Calculated properties

TiGeSi [#14]; PBE (remark: doubtful: it includes the strain energy of another functional's geometry); energy of formation -0.44 eV per atom
InGa3As2Sb2 [P3m1]; PBE; energy of formation -0.16 eV per atom
In2Bi [P63/mmc], (11-20) surface, 5.4 Å film; PW91; surface energy 0.30 J/m²
Co3NiSi8 [Cmmm], neutral Co vacancy (site 1 of 2), 24-atom cell; LDA; density of states within about 0.4 eV of the Fermi level 0.293 states/eV per atom
NbC [F-43m], (110) surface, 6.8 Å film; LDA (remark: doubtful: it includes the strain energy of another functional's geometry); surface energy 2.29 J/m² [measured: NbC (Fm-3m): mean surface energy = 2.35 J/m²]
ordered W0.25Mo0.75O3 [#8], 2D slab, 2 monolayers; rev-vdW-DF2 (remark: doubtful); ionization potential 8.84 eV
CrTiN2 [#166], tungsten atom occupying a titanium lattice site, 1/7 substitution; HSEsol (remark: doubtful); net spin moment of the cell 12.59 μB; largest spin moment on one atom 2.687 μB
NiCuAl2 [P4/mmm], (110) surface, 10.4 Å film; PBE; density of states within about 0.2 eV of the Fermi level 0.357 states/eV per atom